{"compound": "triclinic lanthanum copper indium oxide LaCu2InO4", "space_group": "P-1", "system": "Hg-for-In substitution, 1/4 substitution", "method": "DFT-PBE", "remark": "doubtful: it relaxed to a cell whose proportions differ from the given one's by over 8%", "substitution energy [eV]": 2.8}
{"compound": "W2Si3C5", "space_group": "R3m", "system": "In substituting for Si (site 2 of 3), 1 in 12", "method": "DFT-PBEsol", "substitution energy [eV]": 3.2}
{"compound": "monoclinic ordered SnS0.5Se1.5", "space_group": "P2/m", "system": "Br-for-S substitution, 1/4 substitution", "method": "DFT (LDA)", "remark": "doubtful: it includes the strain energy of another functional's geometry", "substitution energy [eV]": -0.7}
{"compound": "layered hexagonal AlN", "space_group": "P63/mmc", "system": "Si-for-Al substitution, 1/16 substitution", "method": "DFT-PBEsol", "substitution energy [eV]": 3.1}
{"compound": "monoclinic Ge3Sb2Se6", "space_group": "Cm", "system": "Si-for-Sb substitution (site 1 of 2), 1/6 substitution", "method": "rVV10", "substitution energy [eV]": 0.1}
{"compound": "MnP-type NiSi", "system": "Ga-for-Si substitution, 1/16 substitution", "method": "r2SCAN+rVV10", "remark": "doubtful: it includes the strain energy of another functional's geometry", "substitution energy [eV]": 0.2}
{"compound": "cubic WNiSrBaO6", "space_group": "F-43m", "system": "Cs-for-Ba substitution, 1/4 substitution", "method": "DFT-PBEsol", "remark": "doubtful", "substitution energy [eV]": 4.8}
{"compound": "trigonal strontium magnesium antimonide SrMg2Sb2", "space_group": "P-3m1", "system": "Cd-for-Mg substitution, 1/12 substitution", "method": "DFT-r2SCAN", "substitution energy [eV]": 0.7}
{"compound": "pyrite-type PdAs2", "system": "Se-for-As substitution, 1/16 substitution", "method": "PET-OMAD-S (machine-learned potential)", "substitution energy [eV]": -0.2}
{"compound": "monoclinic Al4Ga4P5As3", "space_group": "Cm", "system": "C-for-P substitution (site 2 of 5), 1/10 substitution", "method": "DFT-PBEsol", "substitution energy [eV]": 2.6}
{"compound": "rhombohedral ordered Mg0.5Hg0.5S", "space_group": "R3m", "system": "Ga-for-Hg substitution, biaxially strained by +1.5% in the (0001) plane ({111} in cubic notation), substituted fraction 1/7", "method": "PET-OMAD-S (machine-learned potential)", "substitution energy [eV]": -0.8}
{"compound": "trigonal ZrHfSeTe3", "space_group": "P3m1", "system": "As-for-Te substitution (site 2 of 6), 1/18 substitution", "method": "PBE+D3(BJ)", "substitution energy [eV]": 0.8}
{"compound": "triclinic BiSb5Se3Te6", "space_group": "P1", "system": "Cd-for-Sb substitution (site 5 of 5), 1/10 substitution", "method": "rVV10", "substitution energy [eV]": 0.0}
{"compound": "beta-Y2Si2O7", "space_group": "C2/m", "system": "Bi substituting for Si, 1 in 6", "method": "DFT-PBE", "remark": "doubtful: it includes the strain energy of another functional's geometry", "substitution energy [eV]": 7.4}
{"compound": "WS2", "space_group": "P63/mmc", "system": "Bi substituting for S, 1 in 16", "method": "DFT-PBEsol", "remark": "doubtful: it includes the strain energy of another functional's geometry", "substitution energy [eV]": 3.2}
{"compound": "SnSi3", "space_group": "P1", "system": "B substituting for Si (site 9 of 9), 1 in 18", "method": "DFT-r2SCAN", "remark": "doubtful: it includes the strain energy of another functional's geometry", "substitution energy [eV]": 0.0}